DFT results

Formula  Space group  Case  Theory  Remark  Result
Co2RhHf3  P4/mmm  -  PBEsol+DMFT  -  largest long-lived d-shell local moment in the paramagnetic state 0.533 μ_B; largest instantaneous d-shell moment m_inst 1.495 μ_B; quasiparticle mass renormalization 1.607
ε-iron monosilicide  P213  Li at the Si position (Li_Si), 1 of 16 replaced  PBEsol+DMFT  -  largest long-lived d-shell local moment in the paramagnetic state 0.760 μ_B; largest instantaneous d-shell moment m_inst 1.830 μ_B
Pd3FeLa2As4  C222  Zn at the Pd position (Zn_Pd) (4-fold site), 1 of 9 replaced  PBEsol+DMFT  not the ground state  largest long-lived d-shell local moment in the paramagnetic state 2.109 μ_B; largest instantaneous d-shell moment m_inst 2.443 μ_B
MnTiS4  P2/m  -  PBEsol+DMFT  -  largest long-lived d-shell local moment in the paramagnetic state 2.931 μ_B; largest instantaneous d-shell moment m_inst 3.199 μ_B
Cr2Se3 (chromium(III) selenide)  P-31c  -  PBEsol+DMFT  -  largest long-lived d-shell local moment in the paramagnetic state 3.128 μ_B; largest instantaneous d-shell moment m_inst 3.380 μ_B
Co8Rh  I4/mmm  -  PBEsol+DMFT  -  largest long-lived d-shell local moment in the paramagnetic state 0.697 μ_B; largest instantaneous d-shell moment m_inst 1.611 μ_B; quasiparticle mass renormalization 2.062
CrN (chromium nitride)  I4/mmm  Mn at the Cr position (Mn_Cr), 1 of 16 replaced  PBEsol+DMFT  -  largest long-lived d-shell local moment in the paramagnetic state 3.090 μ_B; largest instantaneous d-shell moment m_inst 3.294 μ_B
murdochite-type MnMg6O8  -  -  PBEsol+DMFT  -  largest long-lived d-shell local moment in the paramagnetic state 2.982 μ_B; largest instantaneous d-shell moment m_inst 3.181 μ_B